First-principles data

Crystal, Case, Theory, Remark, Result
Y2Si2O7 in the amorphous state, "reaction Y-O + H2O → Y-OH + H-O of one molecule with one Y-O bond, one reaction site selected for a low transition state, bond length 2.32 Å, 8 O on the attacked Y, 1 Si and 2 Y on the leaving O, angles to that bond at O of 100° and 163°", transition-state theory on r²SCAN+rVV10, not checked against measurements; a learned potential made the glass; other bonds change too; may be several orders of magnitude too high; the search is unsure in glasses with a metal; the attacked bond doesn't fully break; no tunnelling or back reaction, "decadic logarithm of the rate coefficient in s⁻¹ for a molecule in the site neighbouring the bond at 25 °C 4.0; log10 per-bond rate (s⁻¹, equilibrated with 1 bar of gas, 25 °C) 4.0"
gas-phase dissociation AlMe3(PH3) → AlMe3 + PH3, -, B2GP-PLYP-D3(BJ)//ωB97X-D3(BJ), not checked against measurements, bond cleavage energy at 0 K 0.45 eV
R-stacked bilayer BN switching from Ab Bc to Ab Ca stacking by interlayer sliding, "under -4% biaxial strain, stacking listed bottom to top, anions in uppercase", optB86b-vdW, not checked against measurements, a (fixed at the monolayer value for the given strain) 2.410 Å; change in the potential step ΔV = V(vacuum above) − V(vacuum below) -228.9 mV; switchable 2D polarization (half the absolute change in out-of-plane dipole moment per unit area) 1.013 pC/m; monolayer (1L) 2D stiffness C11 370.8 N/m; monolayer (1L) 2D stiffness C12 122.0 N/m
"TS(MoCl4 + H2O → MoH(OH)Cl4, gas-phase oxidative addition)", singlet pathway, ωB97X-D3(BJ), -, interatomic distance R(O-H) of the cleaving bond 1.43 Å; Mayer bond order (MBO) of the O–H bond being broken 0.31; distance between the Mo and O atoms of the bond being made 2.05 Å; MBO of the forming Mo–O bond 0.72; distance between the Mo and H atoms of the bond being made 1.64 Å; MBO of the forming Mo–H bond 0.62
an interstitial O2 molecule in amorphous In-Ga oxide (In:Ga = 1:1), "at a site beside a void where it rests at charge 0 as a triplet O2 molecule, with O bonded to no metal, and O bonded to In at 2.44 Å", r2SCAN meta-GGA, "a learned potential made the glass; not checked against measurements, and a related check on crystals missed; one site in one model", effective electron correlation energy (U) 0.39 eV
FeI(CO) + CO dissociation channel of the isolated FeI(CO)2 molecule, -, CCSD(T)//ωB97X-D3(BJ), not checked against measurements, bond cleavage energy at 0 K 0.74 eV
"InGaZnO4 (amorphous, low density, 5.24 g/cm³)", "O atom (bonded to 1 In, 1 Ga and 1 Zn at 1.81 to 2.14 Å), quenched sample no. 7, free of defects", r²SCAN with semicore states, such values missed their lab check; a learned potential made the glass, nuclear quadrupole coupling constant C_Q of ¹⁷O 3.58 MHz
pristine W(110), "reaction Hf(NMe2)4 → C8H23HfN4* + H* (by C-H scission; Hf(NMe2)4 = tetrakis(dimethylamido)hafnium) at a full inhibitor layer of bis(dimethylamino)dimethylsilane (bound by SiMe2(NMe2)2 → SiC4H12N* + C2H6N*; 1.3 per nm²), surface cell area 1.48 nm², p = 10 Pa", transition-state theory on r²SCAN+rVV10, "not checked against measurements; an unconfirmed saddle; assumes that the H is carried off; the inhibitors move aside, over an unknown barrier; with estimated vibrations", "log₁₀ of the net reaction rate per surface site (s⁻¹) at 150 °C, side reactions ignored -14.7; log₁₀ of the net reaction rate per surface site (s⁻¹) at 250 °C, side reactions ignored -13.2; log₁₀ of the net reaction rate per surface site (s⁻¹) at 350 °C, side reactions ignored -12.1"
clean RuAl(110), "surface Ru atom (bonded to 6 Al and 4 Ru, and to F of the adsorbate; 0.1 Å above the adsorbate-free surface's top heavy atom; one of 3 alike) beside reacted WF6 (split into F4W (on Al and Ru) and 2 × F (on Al and Ru)), areal coverage of 1.00 per square nanometer", PBEsol ΔSCF on r²SCAN+rVV10 geometries, "its lab check passed, but had no case like this; its calibration, in a metal, may not carry over; other products may be lower", Ru 3d5/2 XPS peak position on a Fermi-referenced binding-energy scale calibrated with one measured line 278.65 eV
amorphous In2O3, "O atom (bonded to 4 In; 2.75 Å from the defect) at interstitial H (charge -1; as H on metal; nearest metals In at 1.8 Å, In at 2.3 Å, In at 2.5 Å, In at 2.5 Å and In at 3.2 Å)", r2SCAN meta-GGA, such values missed their lab check; a learned potential made the glass; usually not the lowest form at this charge, nuclear quadrupole coupling constant C_Q of ¹⁷O 4.76 MHz; quadrupolar asymmetry parameter ηQ 0.07
the reaction OH* → H* + O* on Si-terminated C54-TiSi2(111), -, harmonic transition-state theory on optB88-vdW//rev-vdW-DF2, the same calculation in rev-vdW-DF2 missed its lab check on barriers, "log10 k_fwd (s⁻¹) at 200 °C 7.0; log10 k_fwd (s⁻¹) at 300 °C 8.0; log10 k_fwd (s⁻¹) at 400 °C 8.8; log10 of the reverse rate constant in s⁻¹ at 300 °C, per site at unit coverages 2.3"
amorphous Si3N4 with surface densities of 4.3 NH2 and 4.3 NH per nm², "reaction EtSH → SEt* + H* (by S-H scission, opening one of the surface's Si-N bonds; EtSH = ethanethiol), surface cell area 1.16 nm²", r²SCAN+rVV10, its edge-sharing tetrahedra may be unusually reactive; one patch of a glass that a learned potential made; the slab has a lower form, "length of the H-N bond created by the reaction, measured in the product 1.01 Å; length of the S-Si bond created by the reaction, measured in the product 2.18 Å"
vacuum-separated Hf0.5Zr0.5O2 (001) slab containing 8 cation layers and constructed from the monoclinic structure (space group P21/c), "clean surfaces, Hf and Zr occupying alternate lattice planes", r²SCAN+rVV10, not checked against measurements, "mean M–(μ_2-O) bond distance on the face with the higher vacuum energy level 2.04 Å; avg. O Bader charge (bound to 2 cations, higher-E_vac face) -1.28 e; mean M–(μ_3-O) bond distance on the face with the higher vacuum energy level 2.05 Å; avg. O Bader charge (bound to 3 cations, higher-E_vac face) -1.28 e; mean M–(μ_4-O) bond distance on the face with the higher vacuum energy level 2.24 Å; avg. O Bader charge (bound to 4 cations, higher-E_vac face) -1.37 e"
gaseous InH2(nPr), -, PBE0-D3(BJ), -, "In-H bond distance, center to ligand 1.733 Å; In-C bond distance, center to ligand 2.168 Å; intrinsic atomic orbital charge on the central In 0.66 e; net Bader charge on the In center 1.13 e"
reaction CF3CH=CHF(g) + e⁻ → CHFCHCF2⁺(g) + F(g) + 2e⁻, "parent molecule: (E)-1,3,3,3-tetrafluoropropene", r²SCAN-D4//ωB97X-D3(BJ), -, thermodynamic energy threshold E_thr at 0 K 12.35 eV
the transition state in the aqueous cleavage of the Ga-N bond of Ga(OH)2(H2O)-NHGa(OH)2(H2O) (a cluster model of GaN) by acid hydrolysis with H3O⁺, "3 further explicit waters, etchant at 1 mol/L, hydrolysis; at this point: Ga-N breaks", B3LYP-D4/C-PCM, -, length of the Ga–N bond to the leaving group 3.108 Å; magnitude of the imaginary vibrational frequency 87 1/cm